With RPBE//rev-vdW-DF2, we obtain for SiH2Cl* on Co/Si-terminated CoSi(100) precovered with 4.3 PF3/nm² (surface cell area 1.17 nm²) (remark: the same calculation in rev-vdW-DF2 missed its lab check on clean surfaces) an E_f [SiH4(g)/HCl(g)/H2(g) reference] of -0.51 eV and an adsorption energy difference from the bare surface (positive if weaker) of 0.87 eV.